At the r2SCAN+D3(BJ) level, a neutral As vacancy in As [P-3m1] (36-atom supercell) shows a theoretical energy gap between occupied and unoccupied states of 0.000 eV.